binary-encounter-Bethe (BEB) theory on G0W0 levels//ωB97X-D3(BJ) gives gaseous P(NH2)2 (name: diamidophosphorus) (remark: this method missed its lab check) a peak total electron-impact ionization cross section of 9.69 Å².

r2SCAN + one-dimensional multiphonon theory with HSE06 coupling gives an indium–oxygen divacancy (V_In–V_O) in bixbyite diindium trioxide (In site surrounded by 6 O atoms averaging 2.19 Å away, m_tot(q = 0) = 1 μB, m_tot(q = -1) = 0 μB) (remark: one charge is never the lowest (negative U); other routes probably dominate; such values missed their lab check badly, and real capture can be far faster) a direct multiphonon capture cross-section at 300 K (electron capture at charge 0) of 3.1e-17 cm².

r2SCAN+rVV10 gives a gain peak (mostly the antisymmetric C-H stretch of CH3 bonded to C; the highest in wavenumber of 3 such) in the infrared difference spectrum (after less before, reacting groups only, field normal to the surface, 20 cm-1 line width) of the step AsH2C(CH3)3(g) → AsHC(CH3)3* + H* (at two bonded surface atoms (bare Al and bare As)) on clean AlAs(110) (1.4 nm² cell) (remark: not checked against measurements; the product may have lower forms) an infrared intensity gained (per cell, as that of one line of the same height) of 9.6 km/mol.

PBEsol on HSE06 geometries gives Al on Si's site next to interstitial F in 4H-SiC in P63mc (4H polytype, charge -1, spin 1/2, on the hexagonal site of Si, about C1 symmetry, nucleus: C with 3 Si at 1.83 to 1.90 Å, with the most spin) (remark: this charge is never the stable one) an isotropic ¹³C hyperfine coupling a of 42.6 MHz, an axial ¹³C hyperfine coupling b (A∥ = a + 2b) of 47.8 MHz and a net spin on the atom (in its Voronoi cell) of 0.512 electrons.

harmonic transition-state theory on r2SCAN+rVV10//rev-vdW-DF2 gives the decomposition of surface-bound CHC(O)O to surface-bound CC(O)O and hydrogen adatom on Ir(100) (remark: the same calculation in rev-vdW-DF2 missed its lab check on barriers) a log10 of the forward rate constant in s⁻¹ (200 °C) of 3.7, a log10 of the forward rate constant in s⁻¹ (300 °C) of 5.4, a log10 of the forward rate constant in s⁻¹ (400 °C) of 6.6 and a log10 of the backward rate constant in s⁻¹ (300 °C, per site at unit coverages) of 5.7.

HISS gives the complex formed by S at the O position and interstitial H (S_O–H_i) in monoclinic hafnium(IV) oxide in #14 (O site surrounded by 3 Hf atoms averaging 2.08 Å away, m_tot(q = +3) = 0 μB, m_tot(q = +2) = 1 μB) (remark: it has rearranged away from the named sites; a lower electronic state was found; one charge is never the lowest (negative U); such barriers missed their lab check, and real ones can be far lower) a Marcus capture barrier (electron capture at charge +3) of 0.10 eV.

r2SCAN+rVV10 predicts that the band of the rock of CH3 bonded to three Ru (4 modes per cell) at the reacting site before the step AlMe2* → AlMe* + Me* (earlier: AlMe3 monomer dissociates at its bond to Me) on Ru(0001) with no preadsorbed species (simulation cell of 1.0 nm²) (remark: not checked against measurements; one Me had left the Al atom beforehand, which the equation doesn't show; other bonds also changed, which the equation doesn't show) has an infrared intensity (per cell, field normal to the surface) of 0.0 km/mol.

LAK on r2SCAN geometries predicts that an O atom (bonded to 3 Ga; to 3 Ga and 1 Zn without the defect; 2.34 Å from the defect) at an O vacancy (charge 0; the missing O was bonded to 1 Ga and 3 Zn; nearest metals Zn at 1.5 Å, Ga at 2.2 Å, Zn at 2.4 Å, Zn at 2.6 Å and Ga at 3.1 Å) in amorphous multicomponent oxide with In, Ga and Zn cations in a mole ratio of 1:3:6 (remark: such values missed their lab check; a learned potential made the glass; it may ionize in a larger cell) has a quadrupole coupling C_Q of ¹⁷O of 5.45 MHz.

DFT-r2SCAN predicts that cadmium(II) telluride in #216 (under equibiaxial tensile strain in the (100) plane, relaxed along the normal) (remark: on a k-mesh that may miss the band edges) has a computed band gap (at 0% biaxial strain) of 1.16 eV, a computed band gap (at 0.8% biaxial strain) of 1.10 eV, a computed band gap (at 2% biaxial strain) of 1.02 eV, a computed band gap (at 4% biaxial strain) of 0.90 eV, a computed band gap (at 6% biaxial strain) of 0.78 eV and a computed band gap (at 8% biaxial strain) of 0.68 eV.

DLPNO-CCSD(T)/CBS//B3LYP-D4 plus ωB97M-V/SMD solvation gives Si-H bond oxidation by ClO⁻ in water (Si cluster model Si(SiH3)(OH)2-H) (with 3 extra water molecules treated explicitly, 1 mol L⁻¹ etchant, oxidation via a multistep mechanism) (remark: this method missed its lab check) a Gibbs energy of the reactant complex relative to the separated reactants (25 °C) of 16.9 kJ/mol, a Gibbs energy of the first transition state relative to the separated reactants (Si-O forms, 25 °C) of 36.1 kJ/mol, a Gibbs energy of the intermediate relative to the separated reactants (adduct, 25 °C) of 30.4 kJ/mol, a Gibbs energy of the second transition state relative to the separated reactants (H-O forms, Si-H breaks and O-Cl breaks, 25 °C) of 63.2 kJ/mol and a Gibbs energy of the product complex relative to the separated reactants (25 °C) of -424.6 kJ/mol.

DFT-r2SCAN gives an O atom (bonded to 2 In and 2 Zn; 3.38 Å from the defect) at an O vacancy with one H 2.5 Å away (charge -1; as H on metal; the missing O was bonded to 1 In and 3 Zn; the metals nearest to the vacant site are In at 1.6 Å, Zn at 1.8 Å, Zn at 1.8 Å, Zn at 2.1 Å and In at 3.4 Å) in a-InZnO (In:Zn = 1:2) (remark: such values missed their lab check; a learned potential made the glass; it may ionize in a larger cell; metals trap two of the electrons, and in HSE06 such forms are almost never as stable as charge +1) a quadrupole coupling C_Q of ¹⁷O of -3.45 MHz and a field-gradient asymmetry η of 0.88.

optB88-vdW//rev-vdW-DF2 gives the reaction 2/11 Co(s) + Zn(C2H5)2(g) → 1/11 Co2Zn11(s) + 3/2 C(s) + 5/2 CH4(g) (remark: this method missed its lab check, putting depositions too far uphill) an electronic reaction energy of -2.36 eV, a reaction free energy with each gas at 1 bar (200 °C) of -3.12 eV, a reaction free energy with each gas at 1 bar (300 °C) of -3.26 eV and a reaction free energy with each gas at 1 bar (400 °C) of -3.39 eV.

r2SCAN+rVV10 with HSE06 band edges gives interstitial O in Al2SbAs in P-4m2 (an ordered alloy) (remark: a lower state may be missing; such peaks were too low in GaN) an emission peak if radiative (hole capture at charge -2) of 0.65 eV.

DFT-r2SCAN gives a regular Si atom (as a self-trapping site) near the interface of amorphous HfO2 on amorphous SiO2 (at a depth of 2.9 Å in amorphous SiO2 from interface 1, 4-fold coordinated by O) (remark: one site in one model; one charge is only metastable; a nearby site is lower; not converged with the cell's size; the same calculation in HSE06 missed its lab check) a transition level above valence band of amorphous HfO2 (0/-2) of 5.18 eV and a transition level above valence band of amorphous HfO2 (-1/-2) of 5.01 eV.

r2SCAN-D4//ωB97X-D3(BJ) predicts that the gas-phase ion-pair formation e⁻ + BMe2(dmae) → BMe2⁺ + dmae⁻ + e⁻ (dmae: 2-dimethylaminoethoxo) (remark: not checked against measurements) has a thermochemical threshold energy at 0 K of 9.95 eV.

r2SCAN+rVV10 gives the band of the umbrella of CH3 bonded to Sn (3 modes per cell) at the reacting site before the step O-SnMe3* + H2O → O-SnMe2(OH)* + CH4 (earlier: SnMe4 binds at O-H and loses Me as CH4) on amorphous InGaZnO4 with 6.9 OH per nm² (1.2 nm² cell) (remark: such values missed their lab check in r2SCAN+rVV10; one small patch, and a learned potential made the glass) a harmonic wavenumber of the band's lowest mode of 1181 cm-1 and a harmonic wavenumber of the band's highest mode of 1205 cm-1.

LAK on r2SCAN geometries predicts that a Zn atom (bonded to 4 O at 1.97 to 2.05 Å) in amorphous multicomponent oxide with In, Ga and Zn cations in a mole ratio of 3:1:1 (melt-quench model no. 5, without defects) (remark: such values missed their lab check; a learned potential made the glass) has a quadrupole coupling C_Q of ⁶⁷Zn of 15.6 MHz.

ωB97M-V with measured sublimation enthalpies and rev-vdW-DF2's formation energy of the solid gives the reaction Cu(hfac)2(g) + 4 Al(CH3)2Cl(g) → CuAl(s) + 2 Al(hfac)Cl2(g) + Al(CH3)3(g) + 5 CH3(g) (hfac: hexafluoroacetylacetonate) (remark: this method missed its lab check) a reaction enthalpy at 298 K of 4.20 eV.

harmonic transition-state theory on RPBE//rev-vdW-DF2 gives the dissociation of adsorbed Al(C2H5)3 into adsorbed Al(C2H5)2 and C2H5 on Al-terminated Al3Ta(110) with 5.7 preadsorbed Br atoms per nm² (A = 1.4 nm²) (remark: the barrier may be far too high, as the path may not begin at the reactant's lowest pose; the layer rearranges into a higher form than its reference, and a lower one may exist; any barrier to entering the layer is left out; only an estimate, as no saddle converged; may be too fast, as any rise to the separated fragments isn't counted) a log10 of the reaction probability per collision from the gas (300 °C, if the layer doesn't block it) of -10.4.

LAK on r2SCAN geometries gives an In atom (neighbours O at 2.09, 2.10, 2.11, 2.13 and 2.21 Å; nearest metal Zn at 2.97 Å; 5.12 Å from the defect) at an O vacancy holding one H (charge 0; as H on metal; the missing O was bonded to 1 In, 1 Ga and 2 Zn; nearest metals Zn at 1.8 Å, Ga at 1.9 Å, Zn at 2.1 Å, In at 2.6 Å and Zn at 3.3 Å) in amorphous In-Ga-Zn oxide (In:Ga:Zn = 4:2:3) (remark: not checked against measurements; a learned potential made the glass; it may ionize in a larger cell; the isotropic part lacks core polarization; this form is never the stable one in HSE06) an isotropic ¹¹⁵In hyperfine coupling of 191 MHz, a principal ¹¹⁵In hyperfine value (smallest in size) of 188 MHz, a principal ¹¹⁵In hyperfine value (middle in size) of 189 MHz and a principal ¹¹⁵In hyperfine value (largest in size) of 195 MHz.

LC-ωPBE predicts that a C dangling bond (backed by three Si) near the interface of SiO2 on the polar faces of 4H-SiC (model 4) (0.7 Å into the 4H-SiC from interface 2, the C face, (000-1), of 4H-SiC against SiO2, total charge 0, reaction: C• + H2 → C-H + H) (remark: one path at one site in one model; the same calculation in HSE06 missed its lab check) has a forward barrier of 0.47 eV, a reverse barrier of 0.51 eV and a reaction energy (final less initial state) of -0.04 eV.

r2SCAN+rVV10 gives the reaction Mg-O + HF → Mg-F + H-O of one molecule with one Mg-O bond in a-MgAl2O4 (at one 2.12 Å Mg–O bond chosen for a low-energy product, with the attacked Mg bonded to 5 O and the leaving O bonded to 1 Al and 3 Mg at 83°, 88° and 128° to the bond) (remark: this method missed its lab check on reaction energies; a learned potential made the glass; other bonds change too; the search is unsure in glasses with a metal; the molecule falls apart with no barrier; the attacked bond doesn't fully break; includes a lasting rearrangement of the glass) a free energy of reaction (each gas at 1 bar, 25 °C) of -1.38 eV, a free energy of reaction (each gas at 1 bar, 400 °C) of -0.78 eV and a free energy of reaction (each gas at 1 bar, 900 °C) of -0.01 eV.

DFT-r2SCAN gives an O atom (bonded to 2 Ga and 1 Zn; 2.82 Å from the defect) at an O vacancy holding one H (charge +1; as H on metal; the missing O was bonded to 1 In, 1 Ga and 1 Zn; nearest metals Ga at 1.8 Å, Zn at 2.3 Å, In at 2.6 Å, Ga at 3.2 Å and Zn at 3.3 Å) in amorphous multicomponent oxide with In, Ga and Zn cations in a mole ratio of 1:2:1 (remark: such values missed their lab check; a learned potential made the glass; the sign means little, as η is near 1) a quadrupole coupling C_Q of ¹⁷O of -3.98 MHz and a field-gradient asymmetry η of 0.95.

rev-vdW-DF2 with HSE06 band edges gives Te at the S position (Te_S) in hawleyite (cadmium monosulfide) (atoms exchanged with reservoirs of the pure elements) (remark: not checked against measurements) a formation energy with Fermi level in mid gap of 0.82 eV and a most stable charge with Fermi level in mid gap of 0.00 e.